Simulation summary

compound, case, theory, remark, +1/0 trap level above the Al0.25Ga0.75N valence band edge [eV]
"nitrogen dangling bond with two Si neighbours and one Ga neighbour plus an added H atom, near the interface of Si3N4 grown on the polar faces of Al0.25Ga0.75N", "a-Si3N4, 1.1 Å from interface 1 on metal-polar Al0.25Ga0.75N(0001)", r²SCAN, one site in one model; one charge is only metastable; the glass itself may hold the carrier; a lower structure may be missing; the carrier is trapped on other atoms nearby; the same calculation in HSE06 missed its lab check, 0.42